Calculated properties

DD-RSH-CAM run on ordered Mg0.125Zn0.875Se in No. 216, interstitial tantalum atom (Ta_i), chemically ordered alloy finished: nearest-neighbour distance dNN of Ta (neighbour: Se), charge +5 = 2.39 Å, nearest-neighbour distance dNN of Ta (neighbour: Se), charge +3 = 2.66 Å, nearest-neighbour distance dNN of Ta (neighbour: Se), charge +2 = 2.75 Å, nearest-neighbour distance dNN of Ta (neighbour: Zn), charge +1 = 2.54 Å